SevenNet-0 (machine-learned potential) predicts that In2GeSTe2 (P3m1) has a volume of 28.5 Å³/atom.